DFT results

We ran PBEsol on rescaled r²SCAN geometries (VASP) on interstitial Ni at the (111) extrinsic stacking fault in cubic germanium (Ge) [Fd3̄m] (charge 0, relative to its lowest site in the bulk) (remark: not checked against measurements) and found that its site energy (1.6 Å from the fault's middle, beside 6 Ge) is -0.095 eV and its site energy (3.3 Å from the fault's middle, beside 6 Ge) is -0.159 eV.
We ran HSE06 on r²SCAN geometries (VASP) on Zr on Si's site at the coherent twin boundary on (111) in Si [Fd-3m] (charge 0, relative to its site in the bulk) (remark: not checked against measurements; a lower structure may be missing) and found that its site energy (1.2 Å from the fault's middle, in hexagonal stacking) is 0.028 eV and its site energy (2.0 Å from the fault's middle, in cubic stacking) is -0.523 eV.
When Na in an interstitial site at the intrinsic (111) stacking fault in cubic carborundum (SiC) [F4̄3m] (charge +1, relative to its lowest site in the bulk on the polar fault's lower-energy side) is calculated with r²SCAN (VASP) (remark: not checked against measurements; uncertain by about 0.01 eV from the potential step across the fault), the site energy (1.2 Å from the fault's middle towards the cation face, beside 3 C and 3 Si) is -1.330 eV, the site energy (1.3 Å from the fault's middle towards the anion face, beside 3 C and 3 Si) is -1.217 eV, the site energy (3.5 Å from the fault's middle towards the anion face, beside 4 C) is 0.227 eV, the site energy (3.5 Å from the fault's middle towards the cation face, beside 4 Si and 6 C) is 0.405 eV, the site energy (4.1 Å from the fault's middle towards the cation face, beside 4 C) is 0.006 eV and the site energy (4.1 Å from the fault's middle towards the anion face, beside 4 Si and 6 C) is 0.629 eV.
We ran GGA-PBEsol on the cadmium impurity atom on the (111) facet of cubic palladium (Pd) [Fm3̄m] (unreconstructed, with the A step (close-packed, with a square microfacet), on the vicinal (557) surface with terraces 13.4 Å wide, one Cd per 8.2 Å of step, relative to Cd in place of a top-layer Pd atom in the terrace's middle) (remark: not checked against measurements) and found that its site energy (in place of a step-edge Pd atom) is -0.12 eV, its site energy (in place of a top-layer Pd atom at the step's foot) is 0.13 eV, its site energy (attached to the step as an adatom, with the extra Pd atom at the bulk's energy) is 0.05 eV and its site energy (as an adatom on the terrace, with the extra Pd atom at the bulk's energy) is 0.79 eV.
We ran HSE06 on r²SCAN geometries (VASP) on Bi on P's site at the intrinsic stacking fault on (111) in GaP [F-43m] (charge 0, relative to its site in the bulk) (remark: not checked against measurements) and found that its site energy (0.4 Å from the fault's middle towards the anion face, in hexagonal stacking) is -0.047 eV and its site energy (2.8 Å from the fault's middle towards the cation face, in hexagonal stacking) is -0.039 eV.
We ran r²SCAN (VASP) on Si substituting for As at the (110) antiphase boundary in cubic gallium(III) arsenide (GaAs) [F4̄3m] (after sliding sideways from the ideal structure, charge -1, relative to its site in the bulk) (remark: not checked against measurements) and found that its site energy (1.1 Å from the fault's middle, beside 1 As and 3 Ga) is -0.417 eV, its site energy (3.0 Å from the fault's middle, beside 4 Ga) is 0.045 eV, its site energy (5.0 Å from the fault's middle, beside 4 Ga) is -0.012 eV and its site energy (7.0 Å from the fault's middle, beside 4 Ga) is 0.017 eV.
We ran RPBE on rescaled r²SCAN geometries (VASP) on Sc substituting for Ru at an intrinsic stacking fault (ISF) on (111) in cubic ruthenium metal (Ru) [Fm3̄m] (relative to its site in the bulk) (remark: not checked against measurements) and found that its site energy (1.1 Å from the fault's middle, in hexagonal stacking) is 0.435 eV, its site energy (3.2 Å from the fault's middle, in cubic stacking) is 0.070 eV and its site energy (5.4 Å from the fault's middle, in cubic stacking) is -0.104 eV.
We ran PBEsol on rescaled r²SCAN geometries (VASP) on Pt substituting for Au at an intrinsic stacking fault (ISF) on (111) in cubic gold (Au) [Fm3̄m] (relative to its site in the bulk) (remark: not checked against measurements) and found that its site energy (1.2 Å from the fault's middle, in hexagonal stacking) is 0.062 eV, its site energy (3.6 Å from the fault's middle, in cubic stacking) is 0.028 eV and its site energy (6.0 Å from the fault's middle, in cubic stacking) is 0.007 eV.
We ran RPBE on rescaled r²SCAN geometries (VASP) on Au substituting for Ag at an intrinsic stacking fault (ISF) on (111) in cubic elemental silver (Ag) [Fm3̄m] (relative to its site in the bulk) (remark: not checked against measurements) and found that its site energy (1.2 Å from the fault's middle, in hexagonal stacking) is 0.003 eV, its site energy (3.6 Å from the fault's middle, in cubic stacking) is 0.001 eV and its site energy (5.9 Å from the fault's middle, in cubic stacking) is 0.000 eV.
When As substituting for Al at an intrinsic stacking fault (ISF) on (111) in cubic aluminium (Al) [Fm3̄m] (relative to its site in the bulk) is calculated with r²SCAN (VASP) (remark: not checked against measurements), the site energy (1.2 Å from the fault's middle, in hexagonal stacking) is -0.104 eV, the site energy (3.5 Å from the fault's middle, in cubic stacking) is -0.014 eV, the site energy (5.8 Å from the fault's middle, in cubic stacking) is -0.025 eV and the site energy (10.4 Å from the fault's middle, in cubic stacking) is 0.008 eV.
We ran r²SCAN (VASP) on interstitial Na at the intrinsic stacking fault on (111) in InP [F-43m] (charge +1, relative to its lowest site in the bulk on the polar fault's lower-energy side) (remark: not checked against measurements; uncertain by about 0.005 eV from the potential step across the fault) and found that its site energy (12.4 Å from the fault's middle towards the anion face, beside 4 In and 6 P) is 0.192 eV.
When C substituting for In at an intrinsic stacking fault (ISF) on (111) in cubic indium(III) arsenide (InAs) [F4̄3m] (charge +1, relative to its site in the bulk on the polar fault's lower-energy side) is calculated with HSE06 on r²SCAN geometries (VASP) (remark: not checked against measurements; uncertain by about 0.005 eV from the potential step across the fault), the site energy (0.4 Å from the fault's middle towards the cation face, in hexagonal stacking) is 0.010 eV, the site energy (3.1 Å from the fault's middle towards the anion face, in hexagonal stacking) is 0.076 eV and the site energy (4.0 Å from the fault's middle towards the cation face, in cubic stacking) is -0.029 eV.